Formula  Space group  System  Theory  Remark  Result
Sc4GaN5  R3m  -  PET-MAD-S 1.6+D3(BJ) (machine-learned potential)  -  elastic constant C44 37.83 GPa; Poisson's ratio (Hill average) 0.347; longitudinal speed of sound in a polycrystal 7.425 km/s; transverse speed of sound in a polycrystal 3.591 km/s; elastic Debye temperature 502.6 K
Na5Cl4Br  R-3m  +2.4% biaxial strain in the (0001) plane  DFT-HSE06  -  calculated smallest direct gap 5.611 eV
W4S3Se5  P3m1  +2% biaxial strain in the (0001) plane, other dimensions held  SCAN  -  calculated band gap 0.6 eV
TaWMo2P4  Pmm2  -  MACE-MPA-0 (machine-learned potential)  -  volume 14 Å³/atom
rock-salt TiN  Fm-3m  +1% uniaxial strain along [001]  PW91  without LO-TO splitting  top optical phonon 509 cm-1
AuAg8In2Sb  Amm2  (001)-plane biaxial strain: -0.8%  DFT-PBE  -  density of states within about 0.4 eV of the Fermi level 0.314 states/eV per atom; energy relative to the unstrained cell 0.607 meV/atom; mean in-plane stress, positive in tension -0.713 GPa
ordered Hf0.5Zr0.5O2  P-4m2  -  DFT-PBEsol  -  mean electronic relative permittivity 5.268; long-wavelength refractive index (mean over directions) 2.295; birefringence (extraordinary less ordinary index) -0.134
Al4Ga3BN8  Pm  -  DFT-PBE  -  mean distance from the Al site to its 4 nearest neighbours 1.904 Å